At the r2SCAN+D3(BJ) level, GaIn3Se3S in Pm shows a me* of 0.14 m_e.

At the HSE06+D3(BJ) level, Hg3In2GaTe3I3 in P31m shows a me* of 0.13 m_e.

According to rev-vdW-DF2, Ga2SeS in Imm2 has a me* of 0.15 m_e.

According to r²SCAN, AuBa2N in R-3m has a me* of 0.26 m_e.

According to r²SCAN, ScGaO3 in P63cm has a me* of 0.44 m_e.

At the PBEsol level, Y2TaNbN4O2 in Pm shows a me* of 1.06 m_e.

At the LAK level, AlGaTe3 in Cc shows a me* of 0.24 m_e.

At the r2SCAN+D3(BJ) level, a 2D slab of V2MgCl6 in C2/m (N = 2 layers) (remark: not the ground state; doubtful) shows a me* of 1.66 m_e.

At the HSE06 level, LuYLa2O6 in R3 shows a me* of 0.52 m_e.

According to HISS, a sheet of ZrS2 in R-3m (5 layers) has a me* of 0.49 m_e.

At the r²SCAN level, RbMgSb in P4/nmm shows a me* of 0.29 m_e.

According to SCAN+rVV10, LiNaO2 in P63/mmc has a me* of 0.56 m_e.

According to PBEsol, chalcopyrite CdSiSb2 (remark: doubtful: the gap is so narrow that the bands may be inverted) has a me* of 0.02 m_e.

At the TASK level, GaIn2AlTeSeS2 in Pm shows a me* of 0.36 m_e.

At the r²SCAN level, Al4InGaP4As2 in Cm shows a me* of 0.34 m_e.

According to r²SCAN, Cd2PbSeTe2 in Cm has a me* of 0.36 m_e.